* gas-phase RhOBr₂ fragmenting into RhBr₂ and atomic oxygen: PBE0-D3(BJ)//ωB97X-D3(BJ) (remark: not checked against measurements) bond dissociation energy D_0 3.47 eV
* the gas-phase dissociation ScCl3(OMe2) → ScCl2(OMe2) + Cl: ωB97M-V//ωB97X-D3(BJ) (remark: not checked against measurements) bond dissociation energy D_0 5.16 eV
* gas-phase ClNO₂ fragmenting into NO₂ and atomic chlorine: r2SCAN-D4//ωB97X-D3(BJ) (remark: not checked against measurements) bond dissociation energy D_0 1.58 eV
* the gas-phase dissociation YI → Y + I: PBE0-D3(BJ)//ωB97X-D3(BJ) (remark: not checked against measurements; includes a large, rough spin-orbit shift; an atom's spin-orbit lowering may be too small) bond dissociation energy D_0 3.60 eV
* the gas-phase dissociation HfF2(OH) → HfF(OH) + F: PBE0-D3(BJ)//ωB97X-D3(BJ) (remark: not checked against measurements) bond dissociation energy D_0 6.67 eV
* gas-phase dissociation SiMe3(StBu) → SiMe2(StBu) + CH3: B2GP-PLYP-D3(BJ)//ωB97X-D3(BJ) (remark: not checked against measurements) bond dissociation energy D_0 3.72 eV
* the gas-phase dissociation NbO(OMe)3 → NbO(OMe)2 + OCH3: B2GP-PLYP-D3(BJ)//ωB97X-D3(BJ) (remark: not checked against measurements) bond dissociation energy D_0 4.69 eV
* gas-phase MoH₂F₂ fragmenting into MoH₂F and atomic fluorine: r2SCAN-D4//ωB97X-D3(BJ) (remark: not checked against measurements; a ground state's spin is unsure) bond dissociation energy D_0 5.45 eV
* loss of CF₃ from CF₃OCF₃ to give CF₃O in the gas phase, parent molecule: bis(trifluoromethyl) ether: ωB97M-V//ωB97X-D3(BJ) (remark: not checked against measurements) bond dissociation energy D_0 4.57 eV
* gas-phase dissociation Cu(nacnac)(NH3) → Cu(nacnac) + NH3, nacnac: N,N'-dimethyl-2,4-pentanediiminato: r2SCAN-D4//ωB97X-D3(BJ) (remark: not checked against measurements) bond dissociation energy D_0 0.78 eV
* loss of CO from MnCl(CO)₅ to give MnCl(CO)₄ in the gas phase: PBE0-D3(BJ)//ωB97X-D3(BJ) (remark: not checked against measurements) bond dissociation energy D_0 1.21 eV
* the gas-phase dissociation tBuSH → CH3C(CH2)(CH3)SH + H, parent molecule: tert-butanethiol: CCSD(T)//ωB97X-D3(BJ) (remark: not checked against measurements) bond dissociation energy D_0 4.28 eV
* gas-phase dissociation Si(NMe2)3(OEt) → Si(NMe2)3 + OEt: r2SCAN-D4//ωB97X-D3(BJ) (remark: not checked against measurements; a structure keeps a stray imaginary mode) bond dissociation energy D_0 4.78 eV
* gas-phase NiPr fragmenting into (CH₃)₂CN and atomic hydrogen, parent molecule: isopropylnitrene: r2SCAN-D4//ωB97X-D3(BJ) (remark: not checked against measurements) bond dissociation energy D_0 1.17 eV
* Mo–C₆H₆ bond cleavage in gas-phase Mo(C₆H₆): ωB97M-V//ωB97X-D3(BJ) (remark: not checked against measurements) bond dissociation energy D_0 1.18 eV
* the gas-phase dissociation SiFClBr2 → SiClBr2 + F: B2GP-PLYP-D3(BJ)//ωB97X-D3(BJ) (remark: not checked against measurements) bond dissociation energy D_0 6.38 eV